Relaxed structures from a DFT study of Ag at the coincidence interface of Ru(0001) with Ti-terminated TiN(111)

They can include metastable forms and reference structures, such as a clean host or a free molecule. Learned potentials proposed many of the starting structures, and made any amorphous part.

A slab (AgN39Ru96Ti52, net moment 7.4 μB), relaxed in r2SCAN with the first 42 atoms held:
188
Lattice="10.8172 0 0 -5.4086 9.368 0 0 0 33.02" pbc="T T F"
N 9.146 0.509 12.517
N 1.241 1.209 12.483
N 4.123 1.935 12.506
N 7.038 2.648 12.53
N -0.829 3.342 12.506
N 2.091 4.081 12.517
N 4.997 4.837 12.53
N -2.904 5.509 12.53
N 5.836 7.718 12.506
N -2.106 8.404 12.517
N 0.021 6.216 12.559
N 2.923 7.017 12.559
N 0.777 9.129 12.559
Ti 0.005 0.037 13.664
Ti 2.873 0.724 13.664
Ti 5.772 1.468 13.702
Ti 8.705 2.208 13.712
Ti 0.844 2.865 13.664
Ti 3.782 3.613 13.712
Ti 6.649 4.331 13.696
Ti -1.25 5.003 13.702
Ti 1.758 5.74 13.688
Ti 4.608 6.523 13.702
Ti -3.357 7.173 13.712
Ti -0.503 7.863 13.688
Ti 2.466 8.76 13.688
Ru 1.241 1.209 15.93
Ru 3.972 1.2 15.915
Ru 6.758 1.179 15.923
Ru 9.415 1.167 15.922
Ru 2.525 3.518 15.922
Ru 5.323 3.512 15.897
Ru -0.117 3.578 15.915
Ru 8.022 3.593 15.897
Ru 3.865 5.813 15.923
Ru 6.602 5.89 15.897
Ru -1.492 6.002 15.923
Ru 5.276 8.216 15.915
Ru -2.811 8.309 15.922
Ru 1.175 5.907 16.024
Ru 2.613 8.171 16.024
Ru -0.067 8.285 16.024
Ag 4.142 8.181 4.385
Ti -0.005 0.008 6.521
Ti 2.904 0.732 6.501
Ti 5.818 1.444 6.5
Ti 8.728 2.17 6.491
Ti 0.823 2.886 6.5
Ti 3.741 3.615 6.5
Ti 6.643 4.334 6.497
Ti -1.256 5.054 6.497
Ti 1.655 5.774 6.497
Ti 4.57 6.489 6.519
Ti -3.334 7.212 6.492
Ti -0.416 7.939 6.504
Ti 2.482 8.655 6.525
N 4.567 0.248 7.621
N 7.477 0.973 7.621
N -0.426 1.694 7.616
N 2.491 2.414 7.616
N 5.401 3.13 7.617
N 8.313 3.845 7.612
N 0.413 4.574 7.616
N 3.319 5.292 7.62
N 6.24 6.012 7.618
N -1.672 6.733 7.616
N 1.237 7.45 7.625
N 4.153 8.175 7.641
N -3.745 8.893 7.616
Ti 9.14 0.499 8.834
Ti 1.243 1.21 8.825
Ti 4.154 1.928 8.828
Ti 7.063 2.648 8.823
Ti -0.837 3.371 8.825
Ti 2.079 4.095 8.824
Ti 4.987 4.814 8.832
Ti -2.919 5.529 8.824
Ti -0.003 6.254 8.832
Ti 2.899 6.972 8.843
Ti 5.824 7.693 8.836
Ti -2.09 8.41 8.823
Ti 0.82 9.134 8.841
N 10.81 0.007 10.07
N 2.907 0.728 10.068
N 5.812 1.451 10.08
N 8.722 2.17 10.074
N 0.824 2.892 10.067
N 3.737 3.619 10.074
N 6.65 4.332 10.077
N -1.254 5.047 10.078
N 1.657 5.775 10.088
N 4.573 6.497 10.082
N -3.326 7.207 10.074
N -0.422 7.929 10.088
N 2.483 8.656 10.091
Ti 4.562 0.242 11.334
Ti 7.467 0.97 11.333
Ti -0.428 1.68 11.323
Ti 2.484 2.419 11.322
Ti 5.388 3.137 11.324
Ti 8.314 3.835 11.322
Ti 0.417 4.569 11.332
Ti 3.33 5.304 11.333
Ti 6.246 6.022 11.325
Ti -1.666 6.72 11.33
Ti 4.151 8.183 11.335
Ti -3.742 8.895 11.323
Ti 1.241 7.454 11.361
Ru -0.113 2.002 18.044
Ru 2.601 1.983 18.045
Ru 6.647 4.332 18.031
Ru -4.181 9.01 18.045
Ru 5.324 1.984 18.055
Ru 8.02 2.008 18.055
Ru 1.228 4.332 18.074
Ru 3.948 4.305 18.056
Ru -1.475 4.361 18.056
Ru 2.587 6.647 18.111
Ru -2.844 6.682 18.056
Ru -0.136 6.691 18.111
Ru 5.274 6.652 18.056
Ru -1.461 9.025 18.073
Ru 1.264 9.026 18.11
Ru 3.949 9.007 18.073
Ru 1.239 1.209 20.157
Ru 3.947 1.216 20.169
Ru 6.659 1.222 20.175
Ru 9.357 1.214 20.168
Ru 2.592 3.543 20.168
Ru 5.301 3.547 20.166
Ru -0.122 3.551 20.169
Ru 7.999 3.557 20.166
Ru -1.484 5.896 20.176
Ru 1.23 5.887 20.196
Ru 3.949 5.875 20.176
Ru 6.641 5.889 20.166
Ru -2.825 8.238 20.168
Ru -0.115 8.245 20.196
Ru 2.6 8.231 20.196
Ru 5.299 8.227 20.169
Ru -0.113 1.991 22.329
Ru 2.588 1.988 22.329
Ru 5.294 1.99 22.333
Ru 8.002 1.992 22.333
Ru -1.468 4.334 22.333
Ru 1.236 4.329 22.33
Ru 3.94 4.328 22.333
Ru 6.645 4.333 22.321
Ru -2.824 6.678 22.333
Ru -0.118 6.674 22.333
Ru 2.59 6.672 22.333
Ru 5.292 6.674 22.333
Ru -4.174 9.019 22.329
Ru -1.471 9.019 22.33
Ru 1.238 9.019 22.333
Ru 3.945 9.018 22.33
Ru 1.236 1.21 24.47
Ru 3.94 1.21 24.47
Ru 6.645 1.211 24.467
Ru 9.35 1.209 24.469
Ru -0.117 3.55 24.47
Ru 2.588 3.551 24.469
Ru 5.294 3.552 24.468
Ru 7.996 3.552 24.467
Ru -1.47 5.893 24.467
Ru 1.236 5.892 24.472
Ru 3.942 5.893 24.467
Ru 6.645 5.892 24.468
Ru -2.82 8.237 24.469
Ru -0.117 8.236 24.472
Ru 2.589 8.236 24.472
Ru 5.294 8.236 24.47
Ru -0.117 1.99 26.514
Ru 2.59 1.992 26.514
Ru 5.294 1.993 26.515
Ru 7.998 1.992 26.515
Ru -1.47 4.332 26.515
Ru 1.236 4.333 26.513
Ru 3.942 4.332 26.515
Ru 6.646 4.333 26.514
Ru -2.82 6.674 26.515
Ru -0.116 6.676 26.513
Ru 2.588 6.672 26.513
Ru 5.296 6.673 26.515
Ru -4.17 9.015 26.514
Ru -1.467 9.018 26.513
Ru 1.24 9.016 26.513
Ru 3.942 9.016 26.513

A slab (AgN39Ru96Ti52, net moment 7.4 μB), relaxed in r2SCAN with the first 42 atoms held:
188
Lattice="10.8172 0 0 -5.4086 9.368 0 0 0 33.02" pbc="T T F"
N 9.146 0.509 12.517
N 1.241 1.209 12.483
N 4.123 1.935 12.506
N 7.038 2.648 12.53
N -0.829 3.342 12.506
N 2.091 4.081 12.517
N 4.997 4.837 12.53
N -2.904 5.509 12.53
N 5.836 7.718 12.506
N -2.106 8.404 12.517
N 0.021 6.216 12.559
N 2.923 7.017 12.559
N 0.777 9.129 12.559
Ti 0.005 0.037 13.664
Ti 2.873 0.724 13.664
Ti 5.772 1.468 13.702
Ti 8.705 2.208 13.712
Ti 0.844 2.865 13.664
Ti 3.782 3.613 13.712
Ti 6.649 4.331 13.696
Ti -1.25 5.003 13.702
Ti 1.758 5.74 13.688
Ti 4.608 6.523 13.702
Ti -3.357 7.173 13.712
Ti -0.503 7.863 13.688
Ti 2.466 8.76 13.688
Ru 1.241 1.209 15.93
Ru 3.972 1.2 15.915
Ru 6.758 1.179 15.923
Ru 9.415 1.167 15.922
Ru 2.525 3.518 15.922
Ru 5.323 3.512 15.897
Ru -0.117 3.578 15.915
Ru 8.022 3.593 15.897
Ru 3.865 5.813 15.923
Ru 6.602 5.89 15.897
Ru -1.492 6.002 15.923
Ru 5.276 8.216 15.915
Ru -2.811 8.309 15.922
Ru 1.175 5.907 16.024
Ru 2.613 8.171 16.024
Ru -0.067 8.285 16.024
Ag 5.398 3.127 4.382
Ti 10.809 0.005 6.498
Ti 2.908 0.73 6.493
Ti 5.82 1.444 6.52
Ti 8.728 2.168 6.491
Ti 0.827 2.897 6.5
Ti 3.733 3.614 6.52
Ti 6.651 4.335 6.518
Ti -1.26 5.056 6.5
Ti 1.655 5.77 6.505
Ti 4.568 6.493 6.492
Ti -3.334 7.207 6.499
Ti -0.418 7.936 6.505
Ti 2.481 8.657 6.504
N 4.566 0.243 7.621
N 7.483 0.966 7.622
N -0.429 1.691 7.611
N 2.486 2.408 7.616
N 5.4 3.132 7.637
N 8.318 3.848 7.617
N 0.407 4.573 7.621
N 3.32 5.301 7.621
N 6.235 6.018 7.618
N -1.667 6.733 7.621
N 1.242 7.452 7.624
N 4.152 8.171 7.615
N -3.747 8.896 7.611
Ti 9.14 0.491 8.824
Ti 1.242 1.211 8.817
Ti 4.149 1.923 8.836
Ti 7.069 2.647 8.835
Ti -0.84 3.372 8.825
Ti 2.076 4.094 8.832
Ti 4.985 4.823 8.835
Ti -2.915 5.531 8.832
Ti -0.004 6.252 8.835
Ti 2.906 6.976 8.832
Ti 5.818 7.694 8.825
Ti -2.087 8.412 8.823
Ti 0.823 9.131 8.841
N 10.809 0.006 10.066
N 2.904 0.727 10.068
N 5.812 1.449 10.082
N 8.725 2.165 10.074
N 0.823 2.891 10.067
N 3.737 3.619 10.076
N 6.65 4.332 10.079
N -1.253 5.046 10.08
N 1.66 5.777 10.089
N 4.572 6.501 10.08
N -3.33 7.209 10.073
N -0.422 7.93 10.089
N 2.485 8.656 10.088
Ti 4.564 0.242 11.335
Ti 7.467 0.97 11.333
Ti -0.428 1.681 11.32
Ti 2.484 2.419 11.323
Ti 5.387 3.138 11.325
Ti 8.314 3.835 11.325
Ti 0.416 4.569 11.334
Ti 3.329 5.304 11.333
Ti 6.247 6.021 11.325
Ti -1.666 6.721 11.332
Ti 4.15 8.182 11.332
Ti -3.742 8.895 11.321
Ti 1.241 7.454 11.36
Ru -0.113 2.003 18.044
Ru 2.601 1.983 18.045
Ru 6.647 4.332 18.031
Ru -4.181 9.01 18.045
Ru 5.324 1.984 18.056
Ru 8.02 2.008 18.056
Ru 1.228 4.332 18.074
Ru 3.948 4.305 18.056
Ru -1.475 4.361 18.056
Ru 2.587 6.647 18.111
Ru -2.844 6.682 18.056
Ru -0.136 6.691 18.111
Ru 5.274 6.652 18.056
Ru -1.461 9.025 18.073
Ru 1.264 9.026 18.11
Ru 3.949 9.007 18.073
Ru 1.238 1.209 20.157
Ru 3.947 1.216 20.169
Ru 6.659 1.222 20.175
Ru 9.357 1.214 20.168
Ru 2.592 3.543 20.168
Ru 5.301 3.547 20.166
Ru -0.122 3.551 20.169
Ru 7.999 3.558 20.166
Ru -1.484 5.896 20.176
Ru 1.23 5.887 20.196
Ru 3.949 5.875 20.176
Ru 6.641 5.889 20.166
Ru -2.825 8.238 20.168
Ru -0.115 8.245 20.196
Ru 2.6 8.231 20.196
Ru 5.299 8.228 20.169
Ru -0.113 1.991 22.329
Ru 2.588 1.988 22.329
Ru 5.294 1.99 22.333
Ru 8.002 1.992 22.333
Ru -1.468 4.334 22.333
Ru 1.236 4.329 22.33
Ru 3.94 4.329 22.333
Ru 6.645 4.333 22.321
Ru -2.824 6.678 22.333
Ru -0.118 6.674 22.333
Ru 2.59 6.673 22.333
Ru 5.292 6.674 22.333
Ru -4.174 9.019 22.329
Ru -1.471 9.019 22.33
Ru 1.238 9.019 22.333
Ru 3.945 9.018 22.331
Ru 1.236 1.21 24.47
Ru 3.94 1.211 24.47
Ru 6.645 1.211 24.467
Ru 9.35 1.209 24.469
Ru -0.117 3.55 24.47
Ru 2.587 3.551 24.469
Ru 5.294 3.553 24.468
Ru 7.996 3.552 24.468
Ru -1.47 5.893 24.467
Ru 1.236 5.892 24.472
Ru 3.942 5.893 24.467
Ru 6.645 5.893 24.468
Ru -2.82 8.237 24.469
Ru -0.117 8.236 24.472
Ru 2.589 8.236 24.472
Ru 5.294 8.236 24.47
Ru -0.117 1.991 26.514
Ru 2.59 1.992 26.514
Ru 5.294 1.994 26.515
Ru 7.998 1.992 26.515
Ru -1.47 4.332 26.515
Ru 1.236 4.333 26.513
Ru 3.942 4.333 26.515
Ru 6.646 4.333 26.514
Ru -2.82 6.674 26.515
Ru -0.116 6.677 26.513
Ru 2.588 6.673 26.513
Ru 5.296 6.673 26.515
Ru -4.17 9.015 26.514
Ru -1.467 9.018 26.513
Ru 1.24 9.017 26.513
Ru 3.942 9.016 26.513

A slab (AgN39Ru95Ti52, net moment 8.2 μB), relaxed in r2SCAN with the first 42 atoms held:
187
Lattice="10.8172 0 0 -5.4086 9.368 0 0 0 33.02" pbc="T T F"
N 9.146 0.509 12.517
N 1.241 1.209 12.483
N 4.123 1.935 12.506
N 7.038 2.648 12.53
N -0.829 3.342 12.506
N 2.091 4.081 12.517
N 4.997 4.837 12.53
N -2.904 5.509 12.53
N 5.836 7.718 12.506
N -2.106 8.404 12.517
N 0.021 6.216 12.559
N 2.923 7.017 12.559
N 0.777 9.129 12.559
Ti 0.005 0.037 13.664
Ti 2.873 0.724 13.664
Ti 5.772 1.468 13.702
Ti 8.705 2.208 13.712
Ti 0.844 2.865 13.664
Ti 3.782 3.613 13.712
Ti 6.649 4.331 13.696
Ti -1.25 5.003 13.702
Ti 1.758 5.74 13.688
Ti 4.608 6.523 13.702
Ti -3.357 7.173 13.712
Ti -0.503 7.863 13.688
Ti 2.466 8.76 13.688
Ru 1.241 1.209 15.93
Ru 3.972 1.2 15.915
Ru 6.758 1.179 15.923
Ru 9.415 1.167 15.922
Ru 2.525 3.518 15.922
Ru 5.323 3.512 15.897
Ru -0.117 3.578 15.915
Ru 8.022 3.593 15.897
Ru 3.865 5.813 15.923
Ru 6.602 5.89 15.897
Ru -1.492 6.002 15.923
Ru 5.276 8.216 15.915
Ru -2.811 8.309 15.922
Ru 1.175 5.907 16.024
Ru 2.613 8.171 16.024
Ru -0.067 8.285 16.024
Ti 10.809 0.005 6.503
Ti 2.908 0.729 6.503
Ti 5.818 1.448 6.503
Ti 8.728 2.169 6.502
Ti 0.822 2.892 6.503
Ti 3.737 3.613 6.502
Ti 6.649 4.332 6.5
Ti -1.256 5.053 6.503
Ti 1.656 5.774 6.507
Ti 4.567 6.492 6.503
Ti -3.335 7.213 6.502
Ti -0.422 7.934 6.507
Ti 2.487 8.654 6.507
N 4.569 0.247 7.622
N 7.478 0.968 7.622
N -0.425 1.689 7.617
N 2.49 2.412 7.617
N 5.4 3.132 7.618
N 8.313 3.849 7.618
N 0.409 4.572 7.622
N 3.322 5.296 7.622
N 6.236 6.013 7.618
N -1.669 6.731 7.622
N 1.241 7.454 7.625
N 4.152 8.175 7.622
N -3.75 8.894 7.617
Ti 9.142 0.491 8.828
Ti 1.241 1.209 8.821
Ti 4.154 1.928 8.83
Ti 7.062 2.649 8.828
Ti -0.838 3.372 8.829
Ti 2.078 4.093 8.828
Ti 4.987 4.816 8.828
Ti -2.917 5.53 8.828
Ti -0.003 6.252 8.837
Ti 2.904 6.978 8.836
Ti 5.816 7.695 8.829
Ti -2.088 8.41 8.828
Ti 0.822 9.133 8.837
N 10.809 0.006 10.068
N 2.907 0.728 10.068
N 5.812 1.45 10.081
N 8.722 2.166 10.074
N 0.824 2.892 10.069
N 3.738 3.619 10.074
N 6.649 4.332 10.078
N -1.254 5.047 10.081
N 1.66 5.777 10.089
N 4.572 6.498 10.081
N -3.329 7.209 10.074
N -0.421 7.93 10.089
N 2.484 8.656 10.089
Ti 4.563 0.242 11.335
Ti 7.467 0.97 11.333
Ti -0.428 1.681 11.323
Ti 2.484 2.418 11.323
Ti 5.387 3.138 11.325
Ti 8.314 3.835 11.324
Ti 0.416 4.57 11.335
Ti 3.329 5.304 11.332
Ti 6.247 6.022 11.325
Ti -1.666 6.72 11.333
Ti 4.151 8.182 11.335
Ti -3.742 8.895 11.323
Ti 1.241 7.454 11.361
Ru -0.113 2.002 18.043
Ru 2.602 1.983 18.043
Ru 6.647 4.332 18.045
Ru -4.181 9.01 18.044
Ru 5.325 1.984 18.053
Ru 8.02 2.008 18.054
Ru 1.228 4.332 18.074
Ru 3.948 4.306 18.055
Ru -1.476 4.361 18.053
Ru 2.589 6.646 18.113
Ru -2.843 6.682 18.055
Ru -0.137 6.689 18.113
Ru 5.275 6.651 18.053
Ru -1.461 9.025 18.073
Ru 1.264 9.028 18.112
Ru 3.948 9.007 18.073
Ru 1.239 1.209 20.155
Ru 3.949 1.215 20.167
Ru 6.659 1.223 20.188
Ru 9.356 1.213 20.166
Ru 2.592 3.545 20.165
Ru 5.302 3.547 20.167
Ru -0.122 3.553 20.167
Ru 7.999 3.558 20.166
Ru -1.484 5.896 20.188
Ru 1.231 5.887 20.195
Ru 3.95 5.875 20.188
Ru 6.64 5.889 20.166
Ru -2.823 8.237 20.165
Ru -0.115 8.244 20.196
Ru 2.6 8.231 20.195
Ru 5.297 8.227 20.167
Ru -0.114 1.993 22.324
Ru 2.59 1.988 22.323
Ru 5.292 1.993 22.332
Ru 8.005 1.996 22.333
Ru -1.469 4.331 22.333
Ru 1.236 4.33 22.323
Ru 3.942 4.324 22.333
Ru 6.646 4.333 22.334
Ru -2.827 6.679 22.333
Ru -0.121 6.672 22.336
Ru 2.594 6.671 22.337
Ru 5.296 6.674 22.333
Ru -4.174 9.016 22.323
Ru -1.47 9.019 22.324
Ru 1.238 9.022 22.336
Ru 3.945 9.018 22.323
Ru 1.236 1.21 24.451
Ru 3.936 1.204 24.465
Ru 6.646 1.219 24.478
Ru 9.356 1.203 24.464
Ru 2.58 3.549 24.464
Ru -0.108 3.55 24.464
Ru 5.311 3.562 24.45
Ru 7.98 3.561 24.451
Ru -1.476 5.889 24.477
Ru 1.237 5.894 24.466
Ru 3.949 5.888 24.479
Ru 6.646 5.873 24.45
Ru -2.816 8.244 24.463
Ru -0.114 8.234 24.465
Ru 2.589 8.235 24.466
Ru 5.291 8.242 24.465
Ru 5.258 1.942 26.515
Ru 8.034 1.94 26.515
Ru -0.113 1.991 26.503
Ru 2.587 1.988 26.504
Ru -1.405 4.324 26.515
Ru 1.236 4.335 26.503
Ru 3.881 4.326 26.515
Ru -2.796 6.733 26.515
Ru -0.119 6.674 26.516
Ru 2.591 6.67 26.515
Ru 5.27 6.73 26.515
Ru -4.169 9.019 26.503
Ru -1.462 9.016 26.503
Ru 1.238 9.02 26.515
Ru 3.941 9.013 26.503
Ag 6.647 4.333 26.939

A slab (AgN39Ru96Ti52, net moment 8.2 μB), relaxed in r2SCAN with the first 42 atoms held:
188
Lattice="10.8172 0 0 -5.4086 9.368 0 0 0 33.02" pbc="T T F"
N 9.146 0.509 12.517
N 1.241 1.209 12.483
N 4.123 1.935 12.506
N 7.038 2.648 12.53
N -0.829 3.342 12.506
N 2.091 4.081 12.517
N 4.997 4.837 12.53
N -2.904 5.509 12.53
N 5.836 7.718 12.506
N -2.106 8.404 12.517
N 0.021 6.216 12.559
N 2.923 7.017 12.559
N 0.777 9.129 12.559
Ti 0.005 0.037 13.664
Ti 2.873 0.724 13.664
Ti 5.772 1.468 13.702
Ti 8.705 2.208 13.712
Ti 0.844 2.865 13.664
Ti 3.782 3.613 13.712
Ti 6.649 4.331 13.696
Ti -1.25 5.003 13.702
Ti 1.758 5.74 13.688
Ti 4.608 6.523 13.702
Ti -3.357 7.173 13.712
Ti -0.503 7.863 13.688
Ti 2.466 8.76 13.688
Ru 1.241 1.209 15.93
Ru 3.972 1.2 15.915
Ru 6.758 1.179 15.923
Ru 9.415 1.167 15.922
Ru 2.525 3.518 15.922
Ru 5.323 3.512 15.897
Ru -0.117 3.578 15.915
Ru 8.022 3.593 15.897
Ru 3.865 5.813 15.923
Ru 6.602 5.89 15.897
Ru -1.492 6.002 15.923
Ru 5.276 8.216 15.915
Ru -2.811 8.309 15.922
Ru 1.175 5.907 16.024
Ru 2.613 8.171 16.024
Ru -0.067 8.285 16.024
Ti 10.809 0.005 6.503
Ti 2.908 0.729 6.503
Ti 5.819 1.448 6.503
Ti 8.728 2.169 6.502
Ti 0.822 2.892 6.503
Ti 3.737 3.613 6.502
Ti 6.649 4.332 6.5
Ti -1.256 5.054 6.503
Ti 1.656 5.774 6.507
Ti 4.568 6.492 6.503
Ti -3.335 7.213 6.502
Ti -0.422 7.934 6.507
Ti 2.488 8.654 6.507
N 4.569 0.247 7.622
N 7.478 0.968 7.622
N -0.425 1.689 7.617
N 2.49 2.412 7.617
N 5.4 3.132 7.618
N 8.313 3.849 7.618
N 0.41 4.572 7.622
N 3.322 5.296 7.622
N 6.236 6.013 7.618
N -1.669 6.731 7.622
N 1.241 7.454 7.625
N 4.152 8.175 7.622
N -3.75 8.894 7.617
Ti 9.142 0.491 8.828
Ti 1.241 1.209 8.821
Ti 4.154 1.928 8.829
Ti 7.062 2.649 8.828
Ti -0.838 3.372 8.829
Ti 2.078 4.093 8.828
Ti 4.987 4.816 8.828
Ti -2.917 5.53 8.828
Ti -0.003 6.252 8.836
Ti 2.905 6.977 8.836
Ti 5.816 7.695 8.829
Ti -2.088 8.41 8.828
Ti 0.822 9.133 8.837
N 10.809 0.006 10.068
N 2.907 0.728 10.069
N 5.812 1.45 10.081
N 8.722 2.166 10.074
N 0.824 2.892 10.069
N 3.738 3.619 10.074
N 6.649 4.332 10.078
N -1.254 5.047 10.081
N 1.66 5.777 10.089
N 4.573 6.498 10.081
N -3.329 7.209 10.074
N -0.421 7.93 10.089
N 2.484 8.656 10.089
Ti 4.563 0.242 11.334
Ti 7.467 0.97 11.333
Ti -0.428 1.68 11.323
Ti 2.484 2.419 11.323
Ti 5.387 3.138 11.325
Ti 8.314 3.835 11.324
Ti 0.416 4.57 11.335
Ti 3.329 5.304 11.332
Ti 6.246 6.022 11.325
Ti -1.666 6.72 11.333
Ti 4.151 8.183 11.334
Ti -3.742 8.895 11.323
Ti 1.241 7.454 11.361
Ru -0.113 2.002 18.045
Ru 2.601 1.983 18.045
Ru 6.648 4.332 18.03
Ru -4.182 9.011 18.045
Ru 5.325 1.984 18.055
Ru 8.02 2.008 18.056
Ru 1.228 4.332 18.073
Ru 3.949 4.305 18.055
Ru -1.474 4.36 18.057
Ru 2.588 6.647 18.11
Ru -2.843 6.682 18.055
Ru -0.135 6.691 18.11
Ru 5.274 6.653 18.056
Ru -1.461 9.025 18.073
Ru 1.264 9.026 18.11
Ru 3.949 9.008 18.074
Ru 1.239 1.208 20.156
Ru 3.947 1.215 20.168
Ru 6.659 1.221 20.174
Ru 9.357 1.214 20.168
Ru 2.592 3.543 20.166
Ru 5.301 3.547 20.165
Ru -0.122 3.551 20.169
Ru 8 3.558 20.165
Ru -1.483 5.898 20.177
Ru 1.23 5.887 20.194
Ru 3.949 5.875 20.174
Ru 6.641 5.89 20.164
Ru -2.823 8.237 20.169
Ru -0.116 8.244 20.197
Ru 2.599 8.231 20.195
Ru 5.3 8.228 20.168
Ru -0.113 1.992 22.328
Ru 2.586 1.989 22.327
Ru 5.296 1.991 22.33
Ru 8.002 1.993 22.332
Ru -1.467 4.333 22.337
Ru 1.236 4.327 22.328
Ru 3.941 4.328 22.331
Ru 6.646 4.331 22.319
Ru -2.824 6.677 22.337
Ru -0.117 6.674 22.338
Ru 2.592 6.673 22.331
Ru 5.291 6.676 22.331
Ru -4.174 9.019 22.333
Ru -1.471 9.02 22.336
Ru 1.239 9.02 22.337
Ru 3.945 9.018 22.33
Ru 1.236 1.21 24.471
Ru 3.94 1.22 24.462
Ru 6.646 1.212 24.468
Ru 9.35 1.209 24.47
Ru -0.116 3.55 24.471
Ru 2.587 3.551 24.473
Ru 5.295 3.552 24.472
Ru 7.996 3.551 24.468
Ru -1.47 5.89 24.465
Ru 1.245 5.888 24.464
Ru 3.942 5.894 24.472
Ru 6.637 5.888 24.46
Ru -2.822 8.238 24.466
Ru -0.115 8.237 24.469
Ru 2.59 8.236 24.473
Ru 5.293 8.237 24.471
Ru -0.118 1.99 26.514
Ru 2.59 1.992 26.515
Ru 5.293 1.994 26.516
Ru 7.999 1.991 26.515
Ru -1.469 4.335 26.519
Ru 1.236 4.333 26.514
Ru 3.943 4.332 26.517
Ru 6.645 4.335 26.515
Ru -2.836 6.664 26.514
Ru -0.101 6.667 26.512
Ru 2.588 6.672 26.514
Ru 5.295 6.672 26.515
Ru -4.167 9.013 26.518
Ru -1.467 9.036 26.512
Ru 1.237 9.015 26.516
Ru 3.942 9.018 26.513
Ag -1.471 7.458 28.763
